V2WSe6 (space group C2/m); r²SCAN+rVV10; mean atomic volume 21 Å^3/atom
N1 O3 P1 Sr2 (space group Pnma); DFT (r2SCAN); stiffness matrix element C11 175 GPa; stiffness matrix element C12 50.8 GPa; stiffness matrix element C13 50.8 GPa; stiffness matrix element C22 141 GPa; stiffness matrix element C23 57.7 GPa; stiffness matrix element C33 164 GPa
KAgAlF6 (space group C2); DFT (r2SCAN); mh* (3° from a) 4.1 m₀; b-axis hole effective mass 16 m₀
Ca1 La1 Mg4 Pt2 (space group Amm2); DFT (r2SCAN); energy width ΔE of the hyperbolic window 0.00 eV; absorptive part ε2 of the interband dielectric function averaged from 800 to 2500 nm 41